Calculated properties

Compound  Symmetry  Theory  Volume [Å³/atom]
IrCdSr₃O₆  R3̄c  LDA  13